DFT results

Intact adsorbed Ta(NMe2)5 on Ru(0001), with a quarter layer of O in hcp hollows (2×2) (coverage 0.99 per nm²) was studied in r2SCAN on r2SCAN+rVV10 geometries, where its work function after adsorption equals 3.59 eV.
Within r2SCAN on r2SCAN+rVV10 geometries, reacted SiCl4 (split into Cl3Si (on Al) and Cl (on Al)) on pristine aluminum (111) substrate (surface coverage 0.91 nm⁻²) (remark: other products may be lower) is found to have a work function after adsorption of 4.91 eV.
Intact adsorbed tricarbonyl(2,3-dimethylbutadiene)ruthenium on bare W(110) (coverage 0.88 per nm²) was studied in r2SCAN on r2SCAN+rVV10 geometries (remark: at best metastable, as a reacted form is lower), where its work function after adsorption equals 4.03 eV.
Within r2SCAN on r2SCAN+rVV10 geometries, intact adsorbed MgCp2 on bare (010) surface of NiSi (space group Pnma, b < a and b < c) (surface coverage 0.89 nm⁻²) (remark: the thin slab distorts; the surface is metastable, as it has a lower form; partly dissociated, with a bond stretched by over 18%; at best metastable, as a reacted form is lower) is found to have a work function after adsorption of 4.18 eV.
Intact adsorbed SiF4 on clean C54-TiSi2(001) slab (surface coverage 0.64 nm⁻²) was studied in r2SCAN on r2SCAN+rVV10 geometries (remark: the thin slab distorts; the surface is metastable, as it has a lower form; a bond of the surface opens), where its work function after adsorption equals 4.40 eV.
Within r2SCAN on r2SCAN+rVV10 geometries, intact adsorbed BuOH on pristine molybdenum (110) substrate (surface coverage 0.89 nm⁻²) is found to have a work function after adsorption of 3.61 eV.
Within r2SCAN on r2SCAN+rVV10 geometries, intact adsorbed BH3 on Ir(111), with a quarter layer of O in fcc hollows (2×2) (coverage 0.98 per nm²) (remark: at best metastable, as a reacted form is lower) is found to have a work function after adsorption of 5.41 eV.
Within r2SCAN on r2SCAN+rVV10 geometries, adsorbed atomic H on bare TiN(100) surface (surface coverage 0.86 nm⁻²) is found to have a work function after adsorption of 3.21 eV.
Within r2SCAN on r2SCAN+rVV10 geometries, intact adsorbed NO on bare CoSi2(111) slab whose topmost trilayer is Si–Co–Si (surface coverage 0.91 nm⁻²) is found to have a work function after adsorption of 5.29 eV.
Intact adsorbed tBuNH2 on bare NiAl(110) surface (surface coverage 1.08 nm⁻²) was studied in r2SCAN on r2SCAN+rVV10 geometries, where its work function after adsorption equals 3.52 eV.
Within r2SCAN on r2SCAN+rVV10 geometries, intact adsorbed HCOOH on pristine copper (111) substrate (surface coverage 1.14 nm⁻²) is found to have a work function after adsorption of 4.17 eV.
Intact adsorbed TiBr4 on bare RuAl(110) surface (surface coverage 1.00 nm⁻²) was studied in r2SCAN on r2SCAN+rVV10 geometries (remark: partly dissociated, with a bond stretched by over 18%; at best metastable, as a reacted form is lower), where its work function after adsorption equals 4.85 eV.
Within r2SCAN on r2SCAN+rVV10 geometries, reacted O3 (split into 3 × O (on Co)) on pristine cobalt (0001) substrate (surface coverage 1.19 nm⁻²) (remark: other products may be lower) is found to have a work function after adsorption of 5.45 eV.
Reacted SiH3(NMe2) (split into C2H6NSi (on Rh) and 3 × H (on Rh)) on pristine rhodium (111) substrate (surface coverage 1.01 nm⁻²) was studied in r2SCAN on r2SCAN+rVV10 geometries (remark: other products may be lower), where its work function after adsorption equals 4.25 eV.